Simulation summary

Crystal & Space group & Case & Theory & Remark & Formation energy E_f [eV] \\
\hline
tetragonal PdIr3Ca2Ge4 & P-4m2 & Pd_Ca⁰ defect, 30-atom supercell, elemental reference states & optPBE-vdW & doubtful: it includes the strain energy of another functional's geometry & 2.1 \\
BaAgGa3 & I4mm & neutral Ba vacancy, 25-atom cell, from the pure elements & DFT (LDA) & doubtful: it includes the strain energy of another functional's geometry & 4.1 \\
monoclinic Pb4S2SeTe & Pm & S_Se⁰ defect, 32-atom supercell, elemental reference states & rVV10 & - & -0.2 \\
trigonal MoY2Ba3O9 & P-3m1 & V_O⁰ defect (6-fold site), 30-atom supercell, elemental reference states & DFT-PBEsol & - & 4.9 \\
MgCdZnSe3 & Cm & neutral Se-on-Mg antisite, 36-atom cell, from the pure elements & SevenNet-l3i5 (machine-learned potential) & - & 3.6 \\
tetragonal Ga6RhSr & P4/mmm & Rh_i⁰ defect, 32-atom supercell, elemental reference states & DFT-HSE06 & doubtful: it includes the strain energy of another functional's geometry & -0.9 \\
monoclinic ZnHgCd4Te6 & Cm & V_Te⁰ defect (site 1 of 6), 36-atom supercell, elemental reference states & r2SCAN+D3(BJ)-ATM & - & 2.8 \\
tetragonal AgRhCa2N & P4/mmm & V_Rh⁰ defect, 30-atom supercell, elemental reference states & PET-OMAD-S (machine-learned potential) & - & 2.3 \\
cubic Ni20Fe3B6 & Fm-3m & V_B⁰ defect, 29-atom supercell, elemental reference states & DFT-PBEsol & - & 1.9 \\
Hf2RuSi2 & P4/mbm & neutral Ru-on-Si antisite, 30-atom cell, from the pure elements & DFT-HSE06 & doubtful: it includes the strain energy of another functional's geometry & 2.5 \\
Nb4AsP3 & Cm & neutral As-on-P antisite (site 5 of 6), 32-atom cell, from the pure elements & DFT-PBEsol & - & 0.7 \\
monoclinic In2NaKI4 & P2/m & In_Na⁰ defect, 32-atom supercell, elemental reference states & DFT-HSE06 & - & 1.7 \\
tetragonal Cu9Pd2Rh & P4/mmm & V_Cu⁰ defect (site 3 of 4), 48-atom supercell, elemental reference states & vdW-DF2 & doubtful: it includes the strain energy of another functional's geometry & 0.1 \\
trigonal Cd3SSe2 & P3m1 & V_Se⁰ defect (site 1 of 4), 36-atom supercell, elemental reference states & PET-OMat-S (machine-learned potential) & - & 2.8 \\
monoclinic AlGaAs2 & Pm & V_Ga⁰ defect (site 1 of 3), 48-atom supercell, elemental reference states & DFT-PBEsol & - & 3.6 \\
PdAu & C2/m & neutral O interstitial, 36-atom cell, Pd-rich & DFT-PBEsol & - & 1.3 \\
rhombohedral BeCsBr3 & R3m & Cu_i⁰ defect, 35-atom supercell, elemental reference states & N12 & doubtful: it includes the strain energy of another functional's geometry & 2.8 \\
tetragonal Al7AuLa2 & P4mm & V_La⁰ defect (next to 16 Al), 40-atom supercell, elemental reference states & r2SCAN+SOC & - & 3.7 \\
Ca4MgAg3 & P4/mmm & neutral Ca vacancy, 32-atom cell, from the pure elements & DFT-PBEsol & - & 0.5 \\
monoclinic AuPd3Te8 & C2/m & Te_Pd⁰ defect (site 1 of 2), 36-atom supercell, elemental reference states & DFT-HSE06 & doubtful: it includes the strain energy of another functional's geometry & 1.8 \\
orthorhombic Ga4NiRuY2 & Amm2 & Ru_Ni⁰ defect, 32-atom supercell, elemental reference states & DFT-PBEsol & - & 0.6 \\
triclinic Sn2Pb5Se7 & P-1 & V_Se⁰ defect (next to 5 Pb and 1 Sn), 28-atom supercell, elemental reference states & PET-OMat-S (machine-learned potential) & - & 2.2 \\
In3Al3PSb5 & P3m1 & neutral P-on-Al antisite (site 2 of 3), 36-atom cell, from the pure elements & DFT-r2SCAN & - & 2.0 \\
hexagonal Sn3La3Ca2 & P63/mcm & V_Sn⁰ defect, 32-atom supercell, elemental reference states & DFT (LDA) & doubtful: it includes the strain energy of another functional's geometry & 3.2 \\
AuAg2Sn & P4/mmm & neutral Ag vacancy, 32-atom cell, from the pure elements & DFT-r2SCAN & - & 0.3 \\
triclinic SnPb2MgSe4 & P-1 & V_Se⁰ defect (next to 2 Mg, 3 Pb and 1 Sn), 32-atom supercell, elemental reference states & DFT-r2SCAN & - & 2.6 \\
tetragonal Al4AgNi2Co & P4/mmm & V_Ag⁰ defect, 32-atom supercell, elemental reference states & MACE-MPA-0 (machine-learned potential) & - & 0.1 \\
tetragonal ZnCdO2 & P-4m2 & V_O⁰ defect (next to 4 Cd), 32-atom supercell, elemental reference states & DFT-PBEsol & - & 2.2 \\
Ga2B5P6Sb & R3m & neutral Ga vacancy (4-fold site), 42-atom cell, from the pure elements & r2SCAN+D3(BJ)-ATM+SOC & doubtful: it includes the strain energy of another functional's geometry & 2.3 \\
hexagonal Mn6MgP4 & P-6m2 & Mg_P⁰ defect (6-fold site), 33-atom supercell, elemental reference states & DFT-r2SCAN & - & 3.3 \\
monoclinic Gd2SCl4 & C2/c & S_Cl⁰ defect (next to 2 Gd), 28-atom supercell, elemental reference states & DFT-HSE06 & doubtful: it includes the strain energy of another functional's geometry & 2.7 \\
orthorhombic Al3InAs3Sb & Amm2 & V_Al⁰ defect (next to 2 As and 2 Sb), 32-atom supercell, elemental reference states & OFR2 & doubtful: it includes the strain energy of another functional's geometry & 3.2 \\